Calculated properties

## monoclinic B6AlSb7 in Cm, No. 8
DFT-PBE results
shortest Sb nearest-neighbour distance: 2.291 Å
largest Sb–ligand distance in the first coordination shell: 2.603 Å